First-principles data

With rev-vdW-DF2, we obtain for the band of the O-H stretch of weakly hydrogen-bonded OH bonded to Si (the higher in wavenumber of 2 such; one mode per cell) at the reacting site after the step Zn-O-H* + HfCl4 → Zn-O-HfCl3* + HCl (earlier: ZnMe2 binds at O-H and loses Me as CH4, then H2O replaces the grafted group's Me with OH, releasing CH4) on hydroxylated α-cristobalite SiO2(101) (single silanols, 4.9 OH/nm²) (supercell cross-section 1.6 nm²) (remark: the product may have lower forms) an average bond length for the stretching mode of 0.974 angstrom.